With r2SCAN+rVV10, we obtain for MnTa₂Se₆ [#12] a Mn 3d contribution to N(EF) in states per eV per Mn atom of 0.28, a Ta 5d contribution to N(EF) in states per eV per Ta atom of 1.01 and a Se 4p contribution to N(EF) in states per eV per Se atom of 0.18. With DFT (r2SCAN), we obtain for Zr₅VFe₄ [#123] a Zr 4d contribution to N(EF) in states per eV per Zr atom of 0.29, a V 3d contribution to N(EF) in states per eV per V atom of 0.24 and a Fe 3d contribution to N(EF) in states per eV per Fe atom of 0.52. With DFT (r2SCAN), we obtain for Hf₄Ru₃Pd [#47] a Hf 5d contribution to N(EF) in states per eV per Hf atom of 0.63, a Ru 4d contribution to N(EF) in states per eV per Ru atom of 0.37 and a Pd 4d contribution to N(EF) in states per eV per Pd atom of 0.63. Calculations on Sr₂Pd₄GaAs₃ [#115] with DFT (r2SCAN) yield a Sr 4d contribution to N(EF) in states per eV per Sr atom of 0.44, a Pd 4d contribution to N(EF) in states per eV per Pd atom of 0.44, a Ga 4s contribution to N(EF) in states per eV per Ga atom of 0.12, a Ga 4p contribution to N(EF) in states per eV per Ga atom of 0.49, an As 4s contribution to N(EF) in states per eV per As atom of 0.056 and an As 4p contribution to N(EF) in states per eV per As atom of 0.63. Calculations on Zr₂ZnSi [#11] with DFT (r2SCAN) yield a Zr 4d contribution to N(EF) in states per eV per Zr atom of 1.03, a Zn 3d contribution to N(EF) in states per eV per Zn atom of 0.028 and a Si 3p contribution to N(EF) in states per eV per Si atom of 0.082. Calculations on NdNiC2 [Amm2] with DFT (r2SCAN) yield a Nd 5d contribution to N(EF) in states per eV per Nd atom of 0.69, a Ni 3d contribution to N(EF) in states per eV per Ni atom of 0.37 and a C 2p contribution to N(EF) in states per eV per C atom of 0.18. Calculations on Sc₂Ni₃Pd₃ [#47] with DFT (r2SCAN) yield a Sc 3d contribution to N(EF) in states per eV per Sc atom of 0.31, a Ni 3d contribution to N(EF) in states per eV per Ni atom of 1.20 and a Pd 4d contribution to N(EF) in states per eV per Pd atom of 0.36. Calculations on Hf₂ZnP [#11] with DFT (r2SCAN) yield a Hf 5d contribution to N(EF) in states per eV per Hf atom of 0.76, a Zn 3d contribution to N(EF) in states per eV per Zn atom of 0.024 and a P 3p contribution to N(EF) in states per eV per P atom of 0.059. Calculations on NbVS₅ [#11] with r2SCAN+rVV10 yield a Nb 4d contribution to N(EF) in states per eV per Nb atom of 0.40, a V 3d contribution to N(EF) in states per eV per V atom of 1.00 and a S 3p contribution to N(EF) in states per eV per S atom of 0.088. Calculations on Cs₂NaNiCl₆ [#164] with r2SCAN+U+rVV10 yield a Ni 3d contribution to N(EF) in states per eV per Ni atom of 0.45 and a Cl 3p contribution to N(EF) in states per eV per Cl atom of 0.41. With DFT (r2SCAN), we obtain for YPd₅Al [#123] an Y 4d contribution to N(EF) in states per eV per Y atom of 0.48, a Pd 4d contribution to N(EF) in states per eV per Pd atom of 0.091 and an Al 3p contribution to N(EF) in states per eV per Al atom of 0.35. Calculations on Ba2Zn [I4/mmm] with r2SCAN+rVV10 yield a Ba 5d contribution to N(EF) in states per eV per Ba atom of 1.12 and a Zn 3d contribution to N(EF) in states per eV per Zn atom of 0.009.